Computed values

crystal, symmetry, method, K_0 [GPa]
ordered LuIn₀.₅Ga₀.₅CO, P3m1, DFT-r2SCAN, 155
Ca2Pd3AgIn4, P-4m2, MACE-MPA-0 (machine-learned potential), 55
Zr₆AgSn, Pm3̄, DFT-r2SCAN, 106
RbGdSeS, P2/m, DFT-r2SCAN, 41